Calculated properties

formula & symmetry & theory & remark & result & experiment \\
\hline
AcNbO$_4$ & I4$_1$/a & r²SCAN & - & r2SCAN high-frequency relative permittivity 4.02 & - \\
Hf$_3$TaFe$_8$ & P3m1 & r²SCAN & - & formation energy from the elements -0.20 eV per atom & - \\
La$_2$CoAgSb$_4$ & P4/nmm & r²SCAN & - & average volume per atom 25.8 Å³ per atom & - \\
V2Co3Si & P63/mmc & r²SCAN & - & magnetic moment 0.00 μB per atom & - \\
KTlMnCl$_6$ & I$\bar{4}$ & r2SCAN+U & - & maximum magnetic moment on an individual atom 4.43 μ_B; saturation magnetic polarisation J$_s$ 0.00 T; energy change from FM to the most stable non-FM ordering -27.8 meV per magnetic atom & - \\
cerium ruthenium silicide CeRu3Si2 & P6/mmm, No. 191 & PBE & - & average volume per atom 16.4 Å³ per atom & - \\
Ba$_3$(BO$_3$)P & R3m & HSE06 & - & theoretical smallest valence-to-conduction band separation at the same k-point 2.52 eV & - \\
TiH$_2$(BH$_4$) & Pban & r2SCAN+D4 & the magnetic order is undecided & maximum magnetic moment on an individual atom 0.62 μ_B; saturation magnetic polarisation J$_s$ 0.24 T; magnitude of the spin polarisation P at the Fermi energy 88 %; energy change from FM to the most stable non-FM ordering 1 meV per magnetic atom & - \\
Mg$_3$SbBr$_3$ & Pm$\bar{3}$m & DD-RSH-CAM with spin-orbit coupling & - & theoretical DD-RSH-CAM E$_g$(min. direct) − E$_g$(fundamental) 0.06 eV & - \\
CsFePdF6 & Pmmm & r2SCAN+U & - & average volume per atom 16.1 Å³ per atom & - \\
RbClO$_4$ & F$\bar{4}$3m & PBE & - & density ρ 2.23 g/cm³; energy relative to competing phases 96 meV atom⁻¹; cohesive energy of the solid 3.02 eV per atom & RbClO4 (Pnma): density 3.04 g/cm³ (298 K) \\
FeAl$_2$CrO$_6$ & R3 & r²SCAN & - & formation energy from the elements -2.65 eV per atom & - \\